Computed values

Y2ZrRh3 (P-3m1) by PBEsol -> E_form -0.77 eV per atom